We ran r2SCAN meta-GGA on tetragonal Ga6LaPd (No. 123) and found that its rms Fermi velocity is 0.75 ×10⁶ m/s, its ω_log is 11 meV, its coupling-weighted RMS phonon energy is 15 meV, its product λ⟨ω²⟩ of electron-phonon coupling strength and mean-square phonon energy is 100 meV², its phonon energy at which the cumulative electron-phonon coupling λ(ω) reaches half its total is 11 meV and its maximum phonon energy is 32 meV.

We ran r2SCAN meta-GGA on tetragonal CuGe2Zr (No. 129) and found that its rms Fermi velocity is 0.58 ×10⁶ m/s, its ω_log is 19 meV, its coupling-weighted RMS phonon energy is 21 meV, its product λ⟨ω²⟩ of electron-phonon coupling strength and mean-square phonon energy is 190 meV², its phonon energy at which the cumulative electron-phonon coupling λ(ω) reaches half its total is 20 meV and its maximum phonon energy is 32 meV.

We ran r2SCAN meta-GGA on orthorhombic B3Mo3Ni (No. 63) and found that its rms Fermi velocity is 0.41 ×10⁶ m/s, its ω_log is 32 meV, its coupling-weighted RMS phonon energy is 41 meV, its product λ⟨ω²⟩ of electron-phonon coupling strength and mean-square phonon energy is 580 meV², its phonon energy at which the cumulative electron-phonon coupling λ(ω) reaches half its total is 27 meV and its maximum phonon energy is 84 meV.

When Nb2B3 (Cmcm) is calculated with r2SCAN meta-GGA, the rms Fermi velocity is 0.68 ×10⁶ m/s, the ω_log is 36 meV, the coupling-weighted RMS phonon energy is 46 meV, the product λ⟨ω²⟩ of electron-phonon coupling strength and mean-square phonon energy is 880 meV², the phonon energy at which the cumulative electron-phonon coupling λ(ω) reaches half its total is 29 meV and the maximum phonon energy is 98 meV.